At the r2SCAN meta-GGA level, Cl at the (10-12)[1-210] symmetric tilt grain boundary of hcp Ru (Γ = 1/0.69 atoms/nm²) (remark: not checked against measurements) shows a surface segregation energy from a substitutional site in bulk Ru, solute at its most stable site on either fracture surface (negative if bound) of -6.54 eV.